Calculated properties

PBEsol predicts that BaAg3In (I4mm) has a density of electronic states g(E) within roughly 0.2 eV on either side of the Fermi level of 0.459 states/eV per atom.
mBEEF predicts that ScIBr (P21/m) has a density of electronic states g(E) within roughly 0.2 eV on either side of the Fermi level of 0.676 states/eV per atom.
r2SCAN+rVV10 predicts that the (110) surface of NbFeIrAl (F-43m) (4.3 Å film) has a density of electronic states g(E) within roughly 0.2 eV on either side of the Fermi level of 0.677 states/eV per atom, a spin polarization near the Fermi level of 31.36 % and a largest local spin magnetic moment μ_spin of 2.638 μ_B.
PBEsol predicts that the (100) face of CoPtNi2 (I4/mmm) (7.2 Å slab) has a density of electronic states g(E) within roughly 0.2 eV on either side of the Fermi level of 1.480 states/eV per atom, a spin polarization near the Fermi level of -74.68 % and a largest local spin magnetic moment μ_spin of 1.988 μ_B.
PBEsol gives the (001) face of ScPdSi (Pnma) (14.9 Å slab) a density of electronic states g(E) within roughly 0.2 eV on either side of the Fermi level of 0.768 states/eV per atom.
PBEsol gives the (110) face of TaNbWMo (P4mm) (4.5 Å slab) a density of electronic states g(E) within roughly 0.2 eV on either side of the Fermi level of 1.449 states/eV per atom.
PBEsol predicts that the (001) face of FePt2 (I41/amd) (5.7 Å slab) has a density of electronic states g(E) within roughly 0.2 eV on either side of the Fermi level of 1.031 states/eV per atom and a largest local spin magnetic moment μ_spin of 3.336 μ_B.
SCAN+rVV10 predicts that the (010) face of Hf5Ga (Cmmm) (13.1 Å slab) has a density of electronic states g(E) within roughly 0.2 eV on either side of the Fermi level of 1.445 states/eV per atom.
HSE06 gives the (110) face of Ca2Mg3La (P4/mmm) (11.0 Å slab) a density of electronic states g(E) within roughly 0.2 eV on either side of the Fermi level of 0.797 states/eV per atom.
PBEsol predicts that the (110) face of RhPd8 (I4/mmm) (11.6 Å slab) has a density of electronic states g(E) within roughly 0.2 eV on either side of the Fermi level of 2.173 states/eV per atom.
r²SCAN predicts that a (10-10)-oriented film of MoPd5 (film thickness ca. 8 Å, Miller–Bravais indices {11-20} in the hexagonal parent, Ni substitution at the outermost Pd positions) has a density of electronic states g(E) within roughly 0.2 eV on either side of the Fermi level of 0.996 states/eV per atom, a spin polarization near the Fermi level of -12.81 % and a largest local spin magnetic moment μ_spin of 0.847 μ_B.
HSE06 gives the (100) face of CuAl2-type Ta2Ni (12.3 Å slab) a density of electronic states g(E) within roughly 0.2 eV on either side of the Fermi level of 0.711 states/eV per atom.
PBEsol gives the (100) surface of HfCoGe (Pnma) (16.0 Å film) a density of electronic states g(E) within roughly 0.2 eV on either side of the Fermi level of 0.737 states/eV per atom.
PBEsol predicts that the (100) face of CaRuSn (P4/nmm) (13.5 Å slab) has a density of electronic states g(E) within roughly 0.2 eV on either side of the Fermi level of 0.657 states/eV per atom.
PBEsol predicts that the (100) surface of Ag2In3 (P4/mbm) (11.2 Å film) has a density of electronic states g(E) within roughly 0.2 eV on either side of the Fermi level of 0.389 states/eV per atom.
r²SCAN gives a (110)-oriented film of TiPt2Al (≈8 Å thick, Al → Ga substitution at the outermost Al sites) a density of electronic states g(E) within roughly 0.2 eV on either side of the Fermi level of 0.612 states/eV per atom, a spin polarization near the Fermi level of 2.62 % and a largest local spin magnetic moment μ_spin of 0.959 μ_B.
HSE06 gives the (110) surface of ScPdAuZn (F-43m) (11.3 Å film) (remark: doubtful: the k-mesh, or the interpolation on it, may be too coarse) a density of electronic states g(E) within roughly 0.2 eV on either side of the Fermi level of 0.474 states/eV per atom.
LDA predicts that the (11-20) face of YNi4Ga2Al (R-3m) (10.0 Å slab) has a density of electronic states g(E) within roughly 0.2 eV on either side of the Fermi level of 0.599 states/eV per atom.
rVV10 predicts that a two-dimensional crystal of CoPtSe4 (P2/m) (number of layers: 1) has a density of electronic states g(E) within roughly 0.2 eV on either side of the Fermi level of 0.921 states/eV per atom.
PBEsol gives the (100) surface of BaMn2Ge2 (I4/mmm) (8.1 Å film) a density of electronic states g(E) within roughly 0.2 eV on either side of the Fermi level of 0.635 states/eV per atom, a spin polarization near the Fermi level of -19.44 % and a largest local spin magnetic moment μ_spin of 2.676 μ_B.
HSE06 gives the (001) face of FePd3Au (C2/c) (4.5 Å slab) a density of electronic states g(E) within roughly 0.2 eV on either side of the Fermi level of 0.154 states/eV per atom, a spin polarization near the Fermi level of -2.03 % and a largest local spin magnetic moment μ_spin of 3.645 μ_B.
r²SCAN gives the (100) surface of Sc2Ti2Ge2N (I4/mmm) (10.0 Å film) a density of electronic states g(E) within roughly 0.2 eV on either side of the Fermi level of 0.826 states/eV per atom.
PBEsol gives the (110) surface of MnP-type PdSi (Pnma) (8.7 Å film) a density of electronic states g(E) within roughly 0.2 eV on either side of the Fermi level of 0.298 states/eV per atom.
HSE06 gives the (0001) surface of Au (R-3m) (7.1 Å film) a density of electronic states g(E) within roughly 0.2 eV on either side of the Fermi level of 0.252 states/eV per atom.